Calculated properties

## rutile TiO2 (P42/mnm), F on O's site next to F on O's site, charge 0, spin 1, about C2 symmetry, nucleus: F with 3 Ti at 2.12 to 2.14 Å, part of the defect, 4.06 Å from the atom with the most spin, mean of 2 alike
hybrid DFT (HSE06) results
remark: in a test radical the isotropic part was over 25% off the all-electron value
isotropic ¹⁹F hyperfine coupling a: -0.01 MHz
axial ¹⁹F hyperfine coupling b (A∥ = a + 2b): 0.49 MHz

## hydroxylated bixbyite Y2O3(111) surface with 3.1 bridging OH groups per nm², adsorbed product of the step OH* + MeSO3H → O3SMe* + H2O, surface concentration Γ = 0.52 nm⁻²
r2SCAN on r2SCAN+rVV10 geometries results
remark: the product may have lower forms
shift of the vacuum level by the adsorbate (relative to the adsorbate-free surface): -0.13 eV

## interstitial O atom just below the stepped (211) surface of iridium, O: 1.4 at./nm², strongest-binding site 2.15–4.3 Å deep
rev-vdW-DF2 results
largest displacement of a host atom: 0.34 Å
strain energy of the host lattice: 2.34 eV

## step in which adsorbed Rh(CH2CHCH2)3 and adsorbed O react to give adsorbed Rh(CH2CHCH2)2 and adsorbed CH2CHCH2O on Rh(111)
rev-vdW-DF2 results
remark: this method missed its lab check; a lower path, on which other bonds change too, may exist; the barrier may be far too high, as the path may not begin at the reactant's lowest pose; only an estimate, as no saddle converged
activation barrier from the separately adsorbed reactants: 0.72 eV